DFT results

crystal, system, functional, remark, result
a free-standing (011) film of 8 cation layers cut from polar orthorhombic (Pca21) ZrO2, "polar axis c, 1×2 cell, with 1 × (F⁻ added on the positive face and O replaced by F on the negative face) per 76 Å² cell", PBEsol on r2SCAN+rVV10 geometries, not checked against measurements; includes the effect of the field from its faces' net charge; it may have no barrier to the lower form; only metastable, "surface excess energy per unit area, averaged over the top and bottom surfaces and referenced to the crystal and free HF and H2O at 0 K 1.166 J m-2; E_form referenced to monoclinic P21/c bulk and free molecular HF and H2O at 0 K 396.4 meV per cation"
"freestanding (001)-oriented HfO2 thin film 6 cation layers thick, cut from the ferroelectric orthorhombic Pca2_1 phase", "polar axis c, with 1 × (3 O replaced by 2 N) on each face per 26 Å² cell, faces named by its polarization as cut", r2SCAN+rVV10, "not checked against measurements; the film left that phase as it relaxed, and what it became depends on the search", "surface excess energy per unit area, averaged over the top and bottom surfaces and referenced to the crystal and free NH3 and H2O at 0 K 5.455 J m-2; E_form referenced to monoclinic P21/c bulk and free molecular NH3 and H2O at 0 K 1531.5 meV per cation; electron potential energy in vacuum outside the positive polar surface minus that outside the negative one 1.38 eV"
"freestanding (011)-oriented Hf0.5Zr0.5O2 thin film 8 cation layers thick, cut from the ferroelectric orthorhombic Pca2_1 phase", "[001] polar axis, Hf and Zr on alternating atomic planes, pristine surfaces identified by the unrelaxed slab's polarization", PBEsol on r2SCAN+rVV10 geometries, "not checked against measurements; the film left that phase as it relaxed, and what it became depends on the search", "surface excess energy per unit area relative to the parent crystal, averaged over both sides 1.275 J m-2; energy above the bulk monoclinic (P21/c) polymorph 428.0 meV per cation; electron potential energy in vacuum outside the positive polar surface minus that outside the negative one 0.00 eV"